Computed values

Task: estimate the GGA-PBEsol result for the (101) surface of ScCr2Ga4 (I4/mmm) (3.9 Å film).
Answer: density of states within about 0.2 eV of the Fermi level 0.917 states/eV per atom and largest spin moment on one atom 0.000 μB

Q: What does SCAN+rVV10 give for NbW₂Ge₂Si₄ (I4mm)?
A: The density of states within about 0.2 eV of the Fermi level is 0.219 states/eV per atom.

Task: estimate the WC result for a (100) film of Ni2InSn2 (about 9 Å thick ({100} on the underlying tetragonal axes), with Si for the outermost Sn).
Answer: density of states within about 0.2 eV of the Fermi level 0.549 states/eV per atom

Q: What does r2SCAN meta-GGA give for the (100) surface of Nb₄VGa₃ intermetallic (I4/mcm) (10.1 Å thick film)?
A: The density of states within about 0.2 eV of the Fermi level is 0.879 states/eV per atom.

Q: What does HSE06 hybrid DFT give for the (100) surface of TiCoNiZn intermetallic (I4̄m2) (5.8 Å thick film)?
A: The density of states within about 0.2 eV of the Fermi level is 0.562 states/eV per atom.

Task: estimate the HSE12 result for the (112̄0) surface of BaAg₂ intermetallic (P6/mmm) (7.2 Å thick film).
Answer: density of states within about 0.2 eV of the Fermi level 0.299 states/eV per atom

Q: What does r2SCAN meta-GGA give for a (101)-oriented film of Ta₄FeRh intermetallic (film thickness ~8 Å)?
A: The density of states within about 0.2 eV of the Fermi level is 0.999 states/eV per atom.

Task: estimate the HSE06 hybrid DFT result for the (110) surface of MoRhPt intermetallic (I4mm) (5.8 Å thick film).
Answer: density of states within about 0.2 eV of the Fermi level 0.825 states/eV per atom

Task: estimate the HISS result for a (001)-oriented film of Sc₅Si₂Te₂ (about 11 Å thick, orientation given in the ordered crystal's axes, with lanthanum in place of the outermost scandium).
Answer: density of states within about 0.2 eV of the Fermi level 0.601 states/eV per atom

Task: estimate the rev-vdW-DF2 result for the (001) surface of LuB₁₂ (lutetium boride) (Fm3̄m) (7.4 Å thick film).
Answer: density of states within about 0.2 eV of the Fermi level 0.262 states/eV per atom

Task: estimate the DFT-LDA result for the (100) surface of Ca₂MgPd₂ intermetallic (Immm) (10.8 Å thick film).
Answer: density of states within about 0.2 eV of the Fermi level 0.485 states/eV per atom

Task: estimate the DFT-LDA result for the (112̄0) surface of Mg₄IrPdIn₂ intermetallic (P6̄m2) (9.2 Å thick film) (remark: doubtful).
Answer: density of states within about 0.2 eV of the Fermi level 0.522 states/eV per atom

Q: What does r2SCAN meta-GGA give for the (100) surface of MnCoSn₄ intermetallic (I422) (9.6 Å thick film)?
A: The density of states within about 0.2 eV of the Fermi level is 0.606 states/eV per atom, the spin polarisation near the Fermi level is -23.99 % and the largest spin moment on one atom is 4.039 μB.

Q: What does r2SCAN+rVV10 give for the (100) surface of CoTi₂Ge₂ (cobalt titanium germanide) (P4/mbm) (12.1 Å thick film)?
A: The density of states within about 0.2 eV of the Fermi level is 0.537 states/eV per atom.

Task: estimate the OFR2 result for BaCu2In (R-3m).
Answer: density of states within about 0.2 eV of the Fermi level 0.572 states/eV per atom and mean Fermi velocity 5.248 10⁵ m/s

Task: estimate the N12 result for the (010) surface of La₂PtCuGe₄ (lanthanum platinum copper germanide) (Amm2) (8.7 Å thick film).
Answer: density of states within about 0.2 eV of the Fermi level 0.529 states/eV per atom

Task: estimate the r2SCAN+D3(BJ) result for a 2D form of Ta₅S₈ (tantalum sulfide) (C2/m) (N = 2 layers) (remark: doubtful).
Answer: density of states within about 0.2 eV of the Fermi level 0.275 states/eV per atom

Q: What does optB86b-vdW give for NiBi₄ intermetallic (P4/nbm)?
A: The density of states within about 0.2 eV of the Fermi level is 0.486 states/eV per atom.

Task: estimate the r2SCAN meta-GGA result for Sr₂PdZn intermetallic (R3m).
Answer: density of states within about 0.2 eV of the Fermi level 0.584 states/eV per atom

Task: estimate the r2SCAN meta-GGA result for Sc₄AuGa₃ intermetallic (P4/mmm).
Answer: density of states within about 0.2 eV of the Fermi level 0.634 states/eV per atom

Task: estimate the HISS result for the (001) surface of HfNb₂Sb (hafnium niobium antimonide) (Cmcm) (7.1 Å thick film).
Answer: density of states within about 0.2 eV of the Fermi level 0.624 states/eV per atom

Q: What does r2SCAN meta-GGA give for a (101)-oriented film of Ru₂PtAl₃ intermetallic (~11 Å slab cut parallel to {310} of the cubic parent structure, with Cu occupying the outermost Al sites)?
A: The density of states within about 0.2 eV of the Fermi level is 0.617 states/eV per atom.

Q: What does GGA-PBEsol give for Ba₄Zn₂In intermetallic (R3̄m)?
A: The density of states within about 0.2 eV of the Fermi level is 0.925 states/eV per atom, the shear modulus (Hill average) is 10.61 GPa, the Young's modulus (Hill average) is 26.38 GPa, the elastic constant C11 is 31.74 GPa, the elastic constant C12 is 14.88 GPa and the elastic constant C13 is 6.77 GPa.

Task: estimate the GGA-PBEsol result for the (110) surface of ordered CuS₀.₅Te₀.₅ (I4̄2d) (3.9 Å thick film).
Answer: density of states within about 0.2 eV of the Fermi level 0.946 states/eV per atom

Task: estimate the GGA-PBEsol result for the (001) surface of SrPd4Si2 (P42/mnm) (3.8 Å film) (remark: doubtful).
Answer: density of states within about 0.2 eV of the Fermi level 0.706 states/eV per atom

Task: estimate the HISS result for CrTiSiN (R3m).
Answer: density of states within about 0.2 eV of the Fermi level 0.372 states/eV per atom, spin polarisation near the Fermi level -28.18 % and largest spin moment on one atom 2.312 μB

Q: What does HSE06 hybrid DFT give for a (101̄0)-oriented film of FePt₂ intermetallic (~13 Å thick, outermost Fe replaced by Mn)?
A: The density of states within about 0.2 eV of the Fermi level is 0.404 states/eV per atom, the spin polarisation near the Fermi level is -41.84 % and the largest spin moment on one atom is 4.378 μB.

Task: estimate the optPBE-vdW result for the (001) surface of Au₈InSn₂ intermetallic (C2/m) (19.3 Å thick film) (remark: doubtful: the cells may differ in a second way, such as a distortion that only some of them made, so their differences needn't come from the stated change).
Answer: density of states within about 0.2 eV of the Fermi level 0.379 states/eV per atom

Q: What does r2SCAN meta-GGA give for the (110) surface of HfIr₅Al₄ intermetallic (P4/mmm) (4.2 Å thick film)?
A: The density of states within about 0.2 eV of the Fermi level is 0.599 states/eV per atom.

Q: What does HSE06 hybrid DFT give for a (110)-oriented film of Y₂ZnIn intermetallic (~8 Å thick, outermost In replaced by Al)?
A: The density of states within about 0.2 eV of the Fermi level is 0.582 states/eV per atom.

Task: estimate the r2SCAN+SOC result for the (100) surface of NbWMo₄ intermetallic (Cmm2) (9.5 Å thick film).
Answer: density of states within about 0.2 eV of the Fermi level 0.789 states/eV per atom

Task: estimate the HSE06 hybrid DFT result for a (100)-oriented film of CuFeSb (copper iron antimonide) (~8 Å thick, outermost Cu replaced by Ag).
Answer: density of states within about 0.2 eV of the Fermi level 0.230 states/eV per atom, spin polarisation near the Fermi level 51.32 % and largest spin moment on one atom 3.067 μB